With GGA-PBE, we obtain for FeCo5Ge4 in Cm a ρ of 8.12 g/cc, an energy relative to competing phases of 37 meV per atom, a cohesive energy (E_coh) of 4.65 eV/atom and a N(E_F) of 0.75 per eV per atom.
Calculations on orthorhombic In2NaSb in P212121, No. 19 with r²SCAN yield a ρ of 5.15 g/cc, an energy relative to competing phases of 3 meV per atom and a cohesive energy (E_coh) of 2.41 eV/atom.
With r²SCAN, we obtain for trigonal AlBiMg2S5 in P3m1, No. 156 a ρ of 3.80 g/cc, an energy relative to competing phases of 45 meV per atom and a cohesive energy (E_coh) of 3.85 eV/atom.
With r²SCAN, we obtain for EuZr(BO3)2 in P21/m a ρ of 5.28 g/cc, an energy relative to competing phases of 39 meV per atom and a cohesive energy (E_coh) of 6.83 eV/atom.
With GGA-PBE, we obtain for 211 MAX phase vanadium aluminum carbide a ρ of 4.87 g/cc, an energy relative to competing phases of -54 meV per atom, a cohesive energy (E_coh) of 6.04 eV/atom and a N(E_F) of 0.61 per eV per atom. Measurements on V2AlC (P63/mmc) find a density of 4.81 g/cm³ (polycrystal).
Calculations on Na2WF6 in I4/mmm with r²SCAN yield a ρ of 4.49 g/cc and a cohesive energy (E_coh) of 4.38 eV/atom.
With r2SCAN+rVV10, we obtain for hexagonal Na2PbPt in P63/mmc, No. 194 a ρ of 8.24 g/cc, an energy relative to competing phases of 18 meV per atom, a cohesive energy (E_coh) of 3.15 eV/atom and a N(E_F) of 0.46 per eV per atom.
Calculations on V4Se9Br4 in P4/nmm with r2SCAN+rVV10 yield a ρ of 4.47 g/cc, an energy relative to competing phases of 4 meV per atom and a cohesive energy (E_coh) of 3.70 eV/atom.
With r²SCAN, we obtain for monoclinic LaLiMo2O8 in C2, No. 5 a ρ of 4.73 g/cc, an energy relative to competing phases of 9 meV per atom and a cohesive energy (E_coh) of 5.90 eV/atom.
Calculations on cubic BiTl in Pm-3m, No. 221 with r²SCAN yield a ρ of 11.13 g/cc, a cohesive energy (E_coh) of 2.06 eV/atom and a N(E_F) of 0.582 per eV per atom.
Calculations on RbCdGeAs2 in P-1 with r2SCAN+rVV10 yield a ρ of 5.12 g/cc, an energy relative to competing phases of -31 meV per atom and a cohesive energy (E_coh) of 2.87 eV/atom.
Calculations on monoclinic CrO3V in P2/c, No. 13 with r2SCAN+U yield a ρ of 5.05 g/cc and an energy relative to competing phases of 6 meV per atom.
With r2SCAN+rVV10, we obtain for orthorhombic AgPoTl in Pnma, No. 62 a ρ of 9.84 g/cc, an energy relative to competing phases of 12 meV per atom and a cohesive energy (E_coh) of 2.79 eV/atom.
Calculations on tetragonal AgCl3 in P-421m, No. 113 with GGA-PBE yield a ρ of 2.66 g/cc, an energy relative to competing phases of 70 meV per atom and a cohesive energy (E_coh) of 1.92 eV/atom.
With r²SCAN, we obtain for tetragonal Al3GaN4 in I-42m, No. 121 a ρ of 4.03 g/cc, an energy relative to competing phases of 19 meV per atom and a cohesive energy (E_coh) of 5.46 eV/atom.
Calculations on monoclinic C7FeI2 in P2, No. 3 with r2SCAN+rVV10 yield a ρ of 3.51 g/cc, an energy relative to competing phases of 45 meV per atom, a cohesive energy (E_coh) of 6.24 eV/atom and a N(E_F) of 0.02 per eV per atom.
Calculations on norsethite barium magnesium carbonate in R-3c, No. 167 with r²SCAN yield a ρ of 3.83 g/cc, an energy relative to competing phases of 1 meV per atom and a cohesive energy (E_coh) of 5.93 eV/atom. Measurements on BaMg(CO3)2 (norsethite) find a density of 3.838 g/cm³ (298 K, X-ray cell volume).
Calculations on tetragonal N2SrZr in I-42d, No. 122 with r²SCAN yield a ρ of 4.82 g/cc, an energy relative to competing phases of 79 meV per atom and a cohesive energy (E_coh) of 5.75 eV/atom.
With r²SCAN, we obtain for LiSbS2 in Pna21 a ρ of 3.65 g/cc, an energy relative to competing phases of 34 meV per atom and a cohesive energy (E_coh) of 3.26 eV/atom.
Calculations on CaMnTi2O6 in P42mc with r2SCAN+U yield a ρ of 4.41 g/cc and an energy relative to competing phases of 14 meV per atom.
Calculations on Mn5FeGa2 in P-4m2 with r2SCAN+rVV10 yield a ρ of 7.57 g/cc, a cohesive energy (E_coh) of 3.70 eV/atom and a N(E_F) of 0.466 per eV per atom.
With r2SCAN+rVV10, we obtain for hexagonal Mn2NiS3 in P6322, No. 182 a ρ of 4.57 g/cc, an energy relative to competing phases of 59 meV per atom and a cohesive energy (E_coh) of 4.35 eV/atom.
Calculations on tetragonal Mo4Sn4Ta in I4/m, No. 87 with r²SCAN yield a ρ of 10.01 g/cc, an energy relative to competing phases of 193 meV per atom, a cohesive energy (E_coh) of 4.71 eV/atom and a N(E_F) of 0.35 per eV per atom.
Calculations on SbO(PO4) in C2/c with GGA-PBE yield a ρ of 4.26 g/cc, an energy relative to competing phases of -74 meV per atom and a cohesive energy (E_coh) of 4.83 eV/atom.
Calculations on rhombohedral AlC2KO6 in R-3m, No. 166 (no spin) with r²SCAN yield a ρ of 2.77 g/cc and a cohesive energy (E_coh) of 5.73 eV/atom.
With r²SCAN, we obtain for orthorhombic CaCu3Mn2P3 in Amm2, No. 38 a ρ of 5.42 g/cc and a cohesive energy (E_coh) of 3.89 eV/atom.
With r²SCAN, we obtain for tetragonal AuTi2Zn in I4/mmm, No. 139 a ρ of 9.22 g/cc, an energy relative to competing phases of 12 meV per atom, a cohesive energy (E_coh) of 3.94 eV/atom and a N(E_F) of 0.58 per eV per atom.
Calculations on orthorhombic BaO4Ra3Si2 in Pmn21, No. 31 with r²SCAN yield a ρ of 6.44 g/cc and a cohesive energy (E_coh) of 5.01 eV/atom.
Calculations on cubic AlF6LiRb2 in Fm-3m, No. 225 with r²SCAN yield a ρ of 4.02 g/cc, an energy relative to competing phases of 20 meV per atom and a cohesive energy (E_coh) of 4.64 eV/atom.
With r²SCAN, we obtain for hexagonal diamond tin a ρ of 5.57 g/cc, a cohesive energy (E_coh) of 3.24 eV/atom and a N(E_F) of 0.02 per eV per atom. As measured, Sn (phase not stated) has a cohesive energy of 301 kJ/mol, or 3.12 eV per atom (atomization enthalpy at 0 K). As measured, Sn (β (white), I41/amd) has a density of 7290 kg/m³ (293 K).
With r²SCAN, we obtain for trigonal Mg3SnTe4 in P-3m1, No. 164 a ρ of 5.18 g/cc, an energy relative to competing phases of 76 meV per atom and a cohesive energy (E_coh) of 2.97 eV/atom.
Calculations on NbFeH3 in Cmcm with r²SCAN yield a ρ of 6.88 g/cc, an energy relative to competing phases of 68 meV per atom, a cohesive energy (E_coh) of 3.71 eV/atom and a N(E_F) of 0.21 per eV per atom.